formula & case & functional & remark & result \\
\hline
W self-diffusion along the coincidence interface of W(001) with TiN(001) & commensurate 8:9 interface supercell, rotated 45°, TiN strained -0.2%/-0.2% & DFT (r2SCAN) & this method missed its lab check; an idealized interface; may depend on the cell's width & activation energy in the easiest direction minus the bulk's -2.13 eV \\
Sn diffusion along the Cu(111)/β-Si$_{3}$N$_{4}$(0001) coincidence interface & commensurate 9:1 interface supercell, rotated 0°, Si$_{3}$N$_{4}$ strained -0.3%/-0.3% & DFT (PBEsol) & the same calculation in r2SCAN missed its lab check; an idealized interface; may depend on the cell's width & activation energy in the easiest direction minus the bulk's -0.03 eV; activation energy in the easiest direction minus the bulk's, plus the segregation energy -0.48 eV \\
Ru diffusion along the Ir(111)/Ti-terminated TiN(111) coincidence interface & commensurate 16:13 interface supercell, rotated 13.9°, TiN strained 0.8%/0.8% & DFT (PBEsol) & the same calculation in r2SCAN missed its lab check; an idealized interface; metastable, as the host can rebuild around the defect; not relaxed in its magnetic state & activation energy in the easiest direction minus the bulk's -0.50 eV; activation energy in the easiest direction minus the bulk's, plus the segregation energy -0.47 eV \\
Be diffusion along the Rh(111)/Ti-terminated TiN(111) coincidence interface & commensurate 16:13 interface supercell, rotated 13.9°, TiN strained -0.4%/-0.4% & RPBE & the same calculation in r2SCAN missed its lab check; an idealized interface; metastable, as the host can rebuild around the defect & activation energy in the easiest direction minus the bulk's -0.41 eV; activation energy in the easiest direction minus the bulk's, plus the segregation energy -0.47 eV \\